First-principles data

With DFT-HSE06, we obtain for N on O's site in amorphous In-Zn oxide (In:Zn = 5:1) (at an O site originally bonded to Zn at 1.87 Å, Zn at 1.91 Å, In at 2.03 Å) (remark: a learned potential made the glass; not checked against measurements, and a related check on crystals missed; the RPA puts such levels lower in energy; one site in one model) a (−1/+1) transition level below the conduction band of 0.05 eV.
With r2SCAN on HSE06 geometries, we obtain for aluminum-site arsenic (As$_\text{Al}$) in wurtzite AlN (charge +1, spin 1/2, about Cs symmetry, nucleus: As with 4 N at 1.92 to 2.04 Å, part of the defect, 2.04 Å from the atom with the most spin) (remark: this charge is never the stable one; the isotropic part lacks core polarization; in a test radical the isotropic part was over 25% off the all-electron value) a ⁷⁵As isotropic hyperfine coupling constant a$_{iso}$ of 5371 MHz and a ⁷⁵As anisotropic HFCC (A∥ − A$_{iso}$)/2 of 19.0 MHz.